Calculations on the homogeneous gas reaction ScBr3 + SiHCl → Sc(SiHBrCl)Br2 (bond insertion) with ωB97X-D3(BJ) yield an internuclear separation of the reacting Sc–Br bond in the first reactant of 2.41 Å, a Mayer bond order of the reacting Sc-Br bond in the first reactant of 1.12 and a Sc Hirshfeld charge (first reactant) of 0.59 e.
Calculations on the protonolysis reaction Sc(OH)2Br(g) + H2O(g) → Sc(OH)3(g) + HBr(g) with ωB97X-D3(BJ) yield an internuclear separation of the reacting Sc–Br bond in the first reactant of 2.48 Å, a Mayer bond order of the reacting Sc-Br bond in the first reactant of 0.93, a Sc Hirshfeld charge (first reactant) of 0.78 e, a R_H–O (reacting bond in reactant 2) of 0.96 Å and a Mayer bond order of the second reactant's reacting hydrogen–oxygen bond of 1.00.
With ωB97X-D3(BJ), we obtain for the gas-phase ScBr3···SiCl(CH3)3 adduct formed prior to ligand exchange to ScBr2Cl and SiBr(CH3)3 (spin singlet) an interatomic distance R(Sc-Br) for the bond cleaved during the reaction of 2.44 Å, a Mayer bond order of the Sc–Br bond broken in the reaction of 0.98, an interatomic distance R(Si-Cl) for the bond cleaved during the reaction of 2.17 Å, a Mayer bond order of the Si–Cl bond broken in the reaction of 0.78, a d(Sc–Cl) for the bond formed by the reaction of 2.53 Å and a MBO(Sc–Cl) for the bond formed during the reaction of 0.47.